bulk PbF2 (space group Fm-3m), etch reaction PbF2(s) + NH3(g) → PbF2(NH3)(g) / HSE06-D3(BJ)//r2SCAN+rVV10 (remark: only r2SCAN+rVV10 has a lab check's verdict) / energy change of the overall reaction per etched atom 1.55 eV